Formula & Space group & System & Theory & Theoretical max. energy gap near E$_{F}$ [eV] & Theoretical E$_{gap}$ (HOMO-LUMO) [eV] & measured \\
\hline
GaTe & - & two-dimensional (2D) nanosheet & PBE+D4 & 1.393 & 1.393 & - \\
scheelite-type HfGeO$_{4}$ & - & Al at the Ge position, 12.5% Al doping & PBE & 4.047 & 0.000 & - \\
SnGeO$_{4}$ & #65 & - & r²SCAN & 1.227 & 1.227 & - \\
GaAlPAs & #156 & Ge at the As position, 1 out of 9 & PBEsol+D3 & 0.836 & 0.000 & - \\
Ge$_{3}$Si$_{3}$N$_{8}$ & #5 & - & r2SCAN0 & 5.678 & 5.678 & - \\
defect chalcopyrite ZnIn$_{2}$Se$_{4}$ & - & - & LDA & 0.925 & 0.925 & band gap = 1.82 eV (defect chalcopyrite, photoelectric) \\
GeSb$_{2}$Te$_{4}$ & - & Pb at the Sb position (site 2 of 2) in a sheet, 12.5% Pb doping & r²SCAN & 0.675 & 0.000 & - \\
YScGaN$_{3}$ & #156 & - & HSE06 & 1.817 & 1.817 & - \\